{"formula": "BaCaSi", "sg": "Pnma, No. 62", "case": "(010)-oriented surface, 12.5-Å-thick slab", "xc": "r²SCAN+D3(BJ)-ATM", "electron affinity (EA) [eV]": 2.37}
{"formula": "ZnBi2F8", "sg": "C2/m, No. 12", "case": "(010)-oriented surface, 11.0-Å-thick slab", "xc": "r²SCAN+D3(BJ)", "electron affinity (EA) [eV]": 2.89}
{"formula": "Mg2MnCl6", "sg": "C2/m, No. 12", "case": "two-dimensional crystal, 1-layer", "xc": "r²SCAN+rVV10", "electron affinity (EA) [eV]": 3.76}
{"formula": "Zn5SSe2Te2", "sg": "I-4m2, No. 119", "case": "(100)-oriented surface, 8.2-Å-thick slab", "xc": "DFT-PBEsol", "electron affinity (EA) [eV]": 3.66}